{"compound": "Pd on CdZnTe2(001)", "method": "r2SCAN meta-GGA", "interface energy [J/m²]": 0.0377}
{"compound": "P21/c NdS2(100) on P42/nmc ZrO2(001)", "method": "r2SCAN+rVV10 with HSE06 band edges", "remark": "4f levels left out", "valence band offset E_v(NdS₂) − E_v(ZrO₂) [eV]": 2.82, "conduction band offset E_c(NdS₂) − E_c(ZrO₂) [eV]": -1.85}
{"compound": "Rh₇Ir₅", "space_group": "No. 65", "method": "r2SCAN meta-GGA", "magnetization M [Bohr magnetons per atom]": 0.00}
{"compound": "P63/mmc Tb(0001) on P63mc GaN(0001)A", "method": "r2SCAN+rVV10 with HSE06 band edges", "remark": "this method failed a lab check: a barrier's change between two metals on one substrate; 4f levels left out", "electron Schottky barrier [eV]": 1.26, "hole Schottky barrier [eV]": 1.94}
{"compound": "rhodium(001) bonded to lanthanum oxide (0001)", "method": "r2SCAN+rVV10", "remark": "this method failed a lab check: a work of adhesion's change between two substrates", "interfacial cleavage energy [J/m²]": 1.63, "work of adhesion (capped at twice the metal surface energy) [J/m²]": 1.63, "equilibrium contact angle [deg]": 118}
{"compound": "Ni₃Sn₄(20-1) [C2/m] covered by molybdenum phosphide (10-11) [P-6m2]", "method": "r2SCAN+rVV10", "work of separation (WoS) [J/m²]": 2.64, "shortest nearest-neighbor distance across the interface [Å]": 2.23, "Φ(MoP) − Φ(Ni₃Sn₄) [eV]": -0.0134}
{"compound": "Fm-3m Ag(111) on P-3m1 BaMg2As2(0001)", "method": "r2SCAN+rVV10 with HSE06 band edges", "remark": "this method failed a lab check: a barrier's change between two metals on one substrate", "electron Schottky barrier [eV]": 0.590, "hole Schottky barrier [eV]": 0.983}
{"compound": "tristrontium silicate (110) [P4/ncc] covered by silica(10-10) [P3₂21]", "method": "r2SCAN+rVV10", "shortest nearest-neighbor distance across the interface [Å]": 1.59}
{"compound": "gold(111) [Fm-3m] contact on GeAsSe(001) [Pnna]", "method": "r2SCAN+rVV10 with HSE06 band edges", "remark": "this method failed a lab check: a barrier's change between two metals on one substrate", "electron Schottky barrier [eV]": 0.659, "hole Schottky barrier [eV]": 1.62}
{"compound": "Mg₄Nb₂O₉(0001) [P-3c1] covered by zirconium disilicide (010) [Cmcm]", "method": "r2SCAN+rVV10", "remark": "this method failed a lab check: work of separation", "work of separation (WoS) [J/m²]": 1.07}
{"compound": "indium phosphide (111)B [F-43m] covered by zirconium diboride (0001) [P6/mmm]", "method": "r2SCAN+rVV10", "shortest nearest-neighbor distance across the interface [Å]": 2.55, "interfacial dipole [eV]": -0.552}
{"compound": "I-42d CuAlS2(110) on I41/amd TiO2(101)", "method": "r2SCAN+rVV10 with HSE06 band edges", "valence band offset E_v(CuAlS₂) − E_v(TiO₂) [eV]": 2.47, "conduction band offset E_c(CuAlS₂) − E_c(TiO₂) [eV]": 2.01}